Calculated properties

| Compound | Space group | Case | Functional | Remark | Result |
|---|---|---|---|---|---|
| hexagonal CsSmS₂ | #194 | hole carriers | DFT-HSE06 | - | S (300 K, doping 1e+18 cm⁻³) 630 μV/K; S (300 K, doping 1e+19 cm⁻³) 432 μV/K; S (300 K, doping 1e+20 cm⁻³) 236 μV/K; S (300 K, doping 1e+21 cm⁻³) 73 μV/K |
| tetragonal double perovskite barium yttrium tantalate | - | hole carriers | HSE06 + spin-orbit coupling | - | S (300 K, doping 1e+18 cm⁻³) 766 μV/K; S (300 K, doping 1e+19 cm⁻³) 568 μV/K; S (300 K, doping 1e+20 cm⁻³) 370 μV/K; S (300 K, doping 1e+21 cm⁻³) 175 μV/K |
| cubic ordered Mg₀.₇₅Cd₀.₂₅S | #215 | conduction-band electrons | r2SCAN + spin-orbit coupling | - | S (300 K, doping 1e+18 cm⁻³) -321 μV/K; S (300 K, doping 1e+19 cm⁻³) -142 μV/K; S (300 K, doping 1e+20 cm⁻³) -38 μV/K |
| trigonal Ca₃ZnGe₅O₁₄ | #150 | hole carriers | HSE06 + spin-orbit coupling | The holes are so heavy that they may hop rather than move in bands, which the calculation assumes | S (300 K, doping 1e+18 cm⁻³) 777 μV/K; S (300 K, doping 1e+19 cm⁻³) 579 μV/K; S (300 K, doping 1e+20 cm⁻³) 380 μV/K; S (300 K, doping 1e+21 cm⁻³) 175 μV/K |
| type-II clathrate germanium | - | hole carriers | DFT-HSE06 | - | S (300 K, doping 1e+18 cm⁻³) 546 μV/K; S (300 K, doping 1e+19 cm⁻³) 350 μV/K; S (300 K, doping 1e+20 cm⁻³) 172 μV/K; S (300 K, doping 1e+21 cm⁻³) 82 μV/K |
| RbSb2Se4 | P-1 | holes | HSE06 + spin-orbit coupling | - | S (300 K, doping 1e+18 cm⁻³) 527 μV/K; S (300 K, doping 1e+19 cm⁻³) 331 μV/K; S (300 K, doping 1e+20 cm⁻³) 146 μV/K; S (300 K, doping 1e+21 cm⁻³) 42 μV/K |
| trigonal ordered Ba₁.₅Sr₀.₅SnO₃ | #164 | hole carriers | r2SCAN + spin-orbit coupling | - | S (300 K, doping 1e+18 cm⁻³) 496 μV/K; S (300 K, doping 1e+19 cm⁻³) 301 μV/K; S (300 K, doping 1e+20 cm⁻³) 130 μV/K; S (300 K, doping 1e+21 cm⁻³) 41 μV/K |
| monoclinic strontium metatantalate | #12 | conduction-band electrons | HSE06 + spin-orbit coupling | - | S (300 K, doping 1e+18 cm⁻³) -560 μV/K; S (300 K, doping 1e+19 cm⁻³) -364 μV/K; S (300 K, doping 1e+20 cm⁻³) -179 μV/K; S (300 K, doping 1e+21 cm⁻³) -83 μV/K |